{"compound": "(103) ScV2Al4 surface", "space_group": "I4/mmm", "method": "GGA-PBEsol", "work function [eV]": 3.99}
{"compound": "(101) LaSnO surface", "space_group": "P4/nmm", "method": "r²SCAN+rVV10", "work function [eV]": 3.34}
{"compound": "Fe2Pt3Al", "space_group": "Cmmm", "system": "(021) surface", "method": "r²SCAN", "work function [eV]": 4.29}
{"compound": "Sm3Ga2Sn3", "space_group": "Cmcm", "system": "(130) surface", "method": "r²SCAN", "work function [eV]": 3.68}